Compound & Functional & Remark & Defect segregation energy, E$_{seg}$, from the NiSi bulk to the boundary (negative for attraction) [eV] \\
\hline
diffusion of the pair of substitutional W and a vacancy on Ni sites along the (110) twin boundary in MnP-type NiSi & RPBE & not checked against measurements & -0.87 \\